Calculated properties

At the DFT-PBEsol level, monoclinic Al3InN3Sb [No. 6] shows an electronic DOS in a window of about ±0.2 eV centered on the Fermi energy of 0.165 states/eV per atom.
At the DFT-r2SCAN level, ScO2 [P-1] (+3% uniaxial strain along [001], other dimensions held) shows an electronic DOS in a window of about ±0.2 eV centered on the Fermi energy of 0.319 states/eV per atom, a strain-induced change in total energy of 6.429 meV atom⁻¹ and a σ_uniaxial (tensile > 0) of 5.974 GPa.
According to DFT-r2SCAN, monoclinic Ga4PN2Sb [No. 6] has an electronic DOS in a window of about ±0.2 eV centered on the Fermi energy of 0.121 states/eV per atom.
According to WC, tetragonal iridium aluminum germanide Ir5Al4Ge [No. 123] (remark: doubtful) has an electronic DOS in a window of about ±0.2 eV centered on the Fermi energy of 0.336 states/eV per atom.
At the DFT-HSE06 level, tetragonal tantalum titanium germanide TaTiGe [No. 139] shows an electronic DOS in a window of about ±0.2 eV centered on the Fermi energy of 0.393 states/eV per atom, a Hill shear modulus of 74.91 GPa, a Young's modulus E in the Hill approximation of 197.5 GPa, a second-order elastic constant C11 of 252.7 GPa, a second-order elastic constant C12 of 158.6 GPa and a second-order elastic constant C13 of 115.7 GPa.
At the DFT-r2SCAN level, rhombohedral intermetallic Ir3Au [No. 166] (-1% isotropic strain within the (0001) plane) shows an electronic DOS in a window of about ±0.2 eV centered on the Fermi energy of 0.863 states/eV per atom, a Fermi velocity averaged over the Fermi surface of 5.537 10⁵ m/s, a strain-induced change in total energy of 5.977 meV atom⁻¹ and an average of the two in-plane principal stresses (tension taken as positive) of -6.652 GPa.
At the DFT-HSE06 level, cubic intermetallic VPd7 [No. 225] shows an electronic DOS in a window of about ±0.2 eV centered on the Fermi energy of 0.568 states/eV per atom, a spin polarization P close to the Fermi level of 68.08 % and a largest single-site spin moment (m_max) of 2.395 Bohr magnetons.
According to DFT-HSE06, tetragonal intermetallic TiRu2Ni [No. 123] has an electronic DOS in a window of about ±0.2 eV centered on the Fermi energy of 0.722 states/eV per atom, a Fermi velocity averaged over the Fermi surface of 5.240 10⁵ m/s, a Hill shear modulus of 111.7 GPa, a Young's modulus E in the Hill approximation of 293.1 GPa, a second-order elastic constant C11 of 376.7 GPa and a second-order elastic constant C12 of 181.1 GPa.
According to PBEsol+SOC, TiAu2 [I4/mmm] (+2.4% uniaxial strain along [100]) has an electronic DOS in a window of about ±0.2 eV centered on the Fermi energy of 0.610 states/eV per atom, a largest single-site spin moment (m_max) of 0.253 Bohr magnetons and a maximum absolute local orbital moment of 0.048 Bohr magnetons.
At the rSCAN level, CSi7 [Amm2] shows an electronic DOS in a window of about ±0.2 eV centered on the Fermi energy of 0.057 states/eV per atom.
At the HSEsol level, orthorhombic OsB2 [No. 59] (+1% isotropic strain within the (001) plane) shows an electronic DOS in a window of about ±0.2 eV centered on the Fermi energy of 0.132 states/eV per atom, a strain-induced change in total energy of 4.138 meV atom⁻¹ and an average of the two in-plane principal stresses (tension taken as positive) of 7.227 GPa.
According to DFT-PBEsol, Ni2Ge [P63/mmc] (+0.5% biaxial strain in the (11-20) plane) has an electronic DOS in a window of about ±0.2 eV centered on the Fermi energy of 0.611 states/eV per atom, a strain-induced change in total energy of 0.487 meV atom⁻¹ and an average of the two in-plane principal stresses (tension taken as positive) of 1.209 GPa.
At the TPSS level, tetragonal intermetallic ScRhAu2 [No. 123] shows an electronic DOS in a window of about ±0.2 eV centered on the Fermi energy of 0.172 states/eV per atom.
According to r²SCAN-L, BaMgPd2In2 [P-3m1] has an electronic DOS in a window of about ±0.2 eV centered on the Fermi energy of 0.548 states/eV per atom.
According to DFT-PBEsol, rhombohedral lanthanum nickel silicide LaNi2Si [No. 166] has an electronic DOS in a window of about ±0.2 eV centered on the Fermi energy of 0.707 states/eV per atom and a Fermi velocity averaged over the Fermi surface of 4.233 10⁵ m/s.
According to DFT (LDA), Ba2InO4 [I4/mmm] has an electronic DOS in a window of about ±0.2 eV centered on the Fermi energy of 0.915 states/eV per atom.
At the r²SCAN+D3(BJ) level, BaAgGa3 [I4mm] (+2.4% biaxial strain in the (001) plane) (remark: doubtful) shows an electronic DOS in a window of about ±0.2 eV centered on the Fermi energy of 0.411 states/eV per atom and a strain-induced change in total energy of 5.598 meV atom⁻¹.
According to rVV10, Ga3AlP2Sb2 [P3m1] has an electronic DOS in a window of about ±0.2 eV centered on the Fermi energy of 0.067 states/eV per atom.
At the HISS+SOC level, cubic intermetallic SrCaPtZn [No. 216] shows an electronic DOS in a window of about ±0.2 eV centered on the Fermi energy of 0.588 states/eV per atom and a Fermi velocity averaged over the Fermi surface of 6.832 10⁵ m/s.
According to DFT-r2SCAN, hexagonal magnesium hafnium indium carbide MgHf4InC2 [No. 187] has an electronic DOS in a window of about ±0.2 eV centered on the Fermi energy of 0.425 states/eV per atom.
According to r²SCAN+rVV10, rhombohedral intermetallic Mo2CrMn3 [No. 166] has an electronic DOS in a window of about ±0.2 eV centered on the Fermi energy of 1.362 states/eV per atom.
At the DFT-PBEsol level, Zr4AuCu [I422] shows an electronic DOS in a window of about ±0.2 eV centered on the Fermi energy of 1.310 states/eV per atom.
At the HISS level, orthorhombic lanthanum nickel zinc silicide La2NiZnSi2 [No. 25] (in the Y2NiZnSi2 lattice) shows an electronic DOS in a window of about ±0.2 eV centered on the Fermi energy of 0.407 states/eV per atom.
At the DFT-HSE06 level, WIr4Al3 [P4/mmm] shows an electronic DOS in a window of about ±0.2 eV centered on the Fermi energy of 0.127 states/eV per atom.